When HfMoS3Te (space group P3m1) (at the lattice parameters of HfZrS3Te) is calculated with r2SCAN meta-GGA (remark: doubtful: the average over energy may be far from the value at the Fermi level itself, and can even change the other way), the density of states within about 0.2 eV of the Fermi energy is 0.589 states/eV per atom.
When RbTiSe2 (space group C2/c) is calculated with vdW-DF-C09, the computed bandgap is 0.33 eV.
We ran PBEsol+SOC on PuIn3 (space group Pm-3m) (remark: not the ground state) and found that its density of states within about 0.2 eV of the Fermi energy is 1.881 states/eV per atom, its largest on-site spin moment is 4.780 μB and its magnitude of the largest atomic orbital magnetic moment is 2.660 μB.
We ran sX-LDA on C4H4I2ZnN2 (space group Imma) (at 1.5 GPa) and found that its computed bandgap is 2.21 eV.